crystal  symmetry  functional  heat of formation [eV atom⁻¹]
VF₃Cl  Pm-3m  LAK  -2.33